Calculated properties

Q: What does r²SCAN give for a (100)-oriented surface of MnPd2Ga [I4/mmm] (slab thickness = 5.9 Å)?
A: The surface energy γ is 1.47 J m-2.

Task: estimate the mBEEF result for a (110)-oriented surface of LiTaCoGa [F-43m] (slab thickness = 10.3 Å) (remark: doubtful: it includes the strain energy of another functional's geometry).
Answer: surface energy γ 2.28 J m-2

Q: What does LDA (VWN) give for a (11-20)-oriented surface of La2AuZnSi2 [P-6m2] (slab thickness = 10.6 Å) (remark: doubtful: it includes the strain energy of another functional's geometry)?
A: The surface energy γ is 1.43 J m-2.

Q: What does r²SCAN give for a (11-20)-oriented surface of NaYTl2Cl6 [R-3] (slab thickness = 11.3 Å)?
A: The surface energy γ is 0.29 J m-2.

Task: estimate the r²SCAN result for a (0001)-oriented surface of Fe6Ga [R-3m] (slab thickness = 5.7 Å).
Answer: surface energy γ 2.91 J m-2

Task: estimate the HSE result for a (001)-oriented surface of ZnInGa [C2/m] (slab thickness = 11.9 Å) (remark: doubtful: it includes the strain energy of another functional's geometry).
Answer: surface energy γ 0.75 J m-2

Q: What does GGA-PBEsol give for the (110) surface of cubic Rb3Bi [Fm-3m] (9.5 Å film)?
A: The surface energy γ is 0.24 J m-2.

Task: estimate the LDA result for the (10-10) surface of Ca2Pd3Sb [P63/mmc] (14.5 Å film) (remark: doubtful: it includes the strain energy of another functional's geometry).
Answer: surface energy γ 1.32 J m-2

Q: What does GGA-PBEsol give for a (110)-oriented surface of ScAg8Zn2 [C2/m] (slab thickness = 11.9 Å)?
A: The surface energy γ is 1.37 J m-2.

Task: estimate the GGA-PBEsol result for the (110) surface of CrGeO4 [I41md] (6.6 Å film).
Answer: surface energy γ 1.17 J m-2

Task: estimate the HSE result for a (010)-oriented surface of diiron carbide [Pbcm] (slab thickness = 9.7 Å) (remark: doubtful: it includes the strain energy of another functional's geometry).
Answer: surface energy γ 2.35 J m-2

Q: What does HISS+SOC give for the (11-20) surface of LaYCu2O4 [P-3m1] (9.2 Å film) (remark: doubtful: it includes the strain energy of another functional's geometry)?
A: The surface energy γ is 0.87 J m-2.